Simulation summary

orthorhombic BaNiZn2 (space group Cmcm, no. 63) by r2SCAN -> energy of formation -0.21 eV per atom
monoclinic Ag8GaRh7S16 (space group C2/m, no. 12) by r2SCANh -> energy of formation -0.55 eV per atom